DFT results

B11 TiAg, [001] axis strained uniaxially by +2.25%
functional: DFT-PBEsol
electronic DOS in a window of about ±0.2 eV centered on the Fermi energy: 0.571 states/eV per atom
mean Fermi velocity ⟨v_F⟩: 3.110 10⁵ m/s
total energy per atom referenced to zero strain: 2.205 meV per atom
longitudinal stress in uniaxial tension (+) or compression (−): 1.893 GPa

Zr2CS MAX phase in #194, at p = 2.5 GPa
functional: SCAN
electronic DOS in a window of about ±0.2 eV centered on the Fermi energy: 0.191 states/eV per atom

BaCuSnO4 in #107, at p = 8 GPa
functional: DFT (LDA)
remark: doubtful
electronic DOS in a window of about ±0.2 eV centered on the Fermi energy: 0.166 states/eV per atom

Ta3Zr2NbN3 in #8
functional: DFT-PBE
electronic DOS in a window of about ±0.2 eV centered on the Fermi energy: 0.326 states/eV per atom

GeSiCSn in #156, uniaxial [0001] strain of +3.6%, laterally clamped
functional: DFT (r2SCAN)
electronic DOS in a window of about ±0.2 eV centered on the Fermi energy: 0.060 states/eV per atom

MnFeNi6 in #123, (110) biaxial strain, ε = +2.4%
functional: DFT-PBEsol
electronic DOS in a window of about ±0.2 eV centered on the Fermi energy: 0.761 states/eV per atom
spin polarization around the Fermi energy: -41.95 %
largest local spin magnetic moment μ_spin: 3.445 μ_B

VMoN2 in #123
functional: DFT-PBE
electronic DOS in a window of about ±0.2 eV centered on the Fermi energy: 0.828 states/eV per atom
mean Fermi velocity ⟨v_F⟩: 3.646 10⁵ m/s
spin polarization around the Fermi energy: 16.13 %
largest local spin magnetic moment μ_spin: 0.804 μ_B

ordered In0.75Ga0.25Sb in #156, (0001) biaxial strain, ε = +4.5%
functional: RPBE+D3
remark: doubtful
electronic DOS in a window of about ±0.2 eV centered on the Fermi energy: 0.057 states/eV per atom